Simulation summary

At the r2SCAN level, a neutral W vacancy defect in ordered Mo0.5W0.5O3 (P4mm) (relative to the pure elements, supercell of 32 atoms) (remark: doubtful: the cell's symmetry or starting geometry may have kept it from a lower structure) shows a defect formation enthalpy ΔH_f of 17.65 eV.
According to PET-OMAD-S (machine-learned potential), the neutral Sn self-interstitial in Sn2Se3 (R-3m) (35-atom simulation cell, Sn-rich chemical potentials) (remark: doubtful: it includes the strain energy of another functional's geometry) has a defect formation enthalpy ΔH_f of 0.40 eV.
According to r2SCAN+rVV10, the neutral F self-interstitial in SrTiF5 (C2/c) (relative to the pure elements, supercell of 28 atoms) has a defect formation enthalpy ΔH_f of -3.74 eV.
According to SevenNet-l3i5+D3(BJ) (machine-learned potential), neutral N in an interstitial position in WGeAs (C2/m) (relative to the pure elements, supercell of 36 atoms) has a defect formation enthalpy ΔH_f of 1.57 eV.
According to r2SCAN, a neutral Pt vacancy defect in MgPtNiAl (F-43m) (relative to the pure elements, supercell of 32 atoms) has a defect formation enthalpy ΔH_f of 1.98 eV.
At the r2SCAN+D3(BJ) level, a neutral Mo antisite on the W site in NbW2MoS8 (Imm2) (relative to the pure elements, supercell of 24 atoms) shows a defect formation enthalpy ΔH_f of -0.22 eV.
According to N12, a neutral Ti antisite on the Sn site in Ti2Sn (I4/mmm) (27-atom simulation cell, Sn-rich chemical potentials) (remark: doubtful: it includes the strain energy of another functional's geometry) has a defect formation enthalpy ΔH_f of 1.97 eV.
According to LDA, a neutral As vacancy defect (site 1 of 4) in Ga6AlAs4Sb3 (Cm) (relative to the pure elements, supercell of 42 atoms) (remark: doubtful: it includes the strain energy of another functional's geometry) has a defect formation enthalpy ΔH_f of 2.82 eV.
At the r2SCAN level, a neutral Co vacancy (11-fold site) in Ti3Co2Pd2As4 (Pm) (33-atom cell, from the pure elements) shows a defect formation enthalpy ΔH_f of 0.46 eV.
According to r2SCAN+D3(BJ), neutral H in an interstitial position in BaMg2Ag4 (I4/mmm) (relative to the pure elements, supercell of 28 atoms) has a defect formation enthalpy ΔH_f of 0.18 eV.
At the BEEF-vdW level, a neutral Ge vacancy defect (5-fold site) in BaMg4Ge3 (P4/mmm) (relative to the pure elements, supercell of 32 atoms) (remark: doubtful: it includes the strain energy of another functional's geometry) shows a defect formation enthalpy ΔH_f of 1.71 eV.
According to PBEsol+D3(BJ), a neutral Se antisite on the Mg site in MgSe2 (Pnnm) (24-atom simulation cell, Se-rich chemical potentials) (remark: doubtful: it includes the strain energy of another functional's geometry) has a defect formation enthalpy ΔH_f of 1.38 eV.